amorphous InGaZnO4, O atom (bonded to 1 In and 2 Ga; 3.29 Å from the defect) at interstitial H (charge +1; as a hydroxyl; nearest metals Zn at 2.2 Å, Ga at 2.4 Å, In at 2.7 Å, Ga at 2.8 Å and In at 2.9 Å)
functional: r²SCAN
remark: not checked against measurements; a learned potential made the glass; without the cell's charged background, about 0.2 eV higher per unit of positive charge; with the core hole its sign may differ
initial-state O 1s core-level binding energy shift relative to the O average in the defect-free film: 0.36 eV
initial-state O 1s core-level shift (CLS) from the same atom's binding energy in the pristine structure: 0.07 eV

amorphous Ga2O3, O atom (bonded to 3 Ga; 3.78 Å from the defect) at an O vacancy holding one H (charge +1; as H on metal; the missing O was bonded to 3 Ga; nearest metals Ga at 1.8 Å, Ga at 2.0 Å, Ga at 2.9 Å, Ga at 3.0 Å and Ga at 3.4 Å)
functional: r²SCAN
remark: not checked against measurements; a learned potential made the glass; without the cell's charged background, about 0.2 eV higher per unit of positive charge; with the core hole its sign may differ
initial-state O 1s core-level binding energy shift relative to the O average in the defect-free film: -0.01 eV
initial-state O 1s core-level shift (CLS) from the same atom's binding energy in the pristine structure: 0.11 eV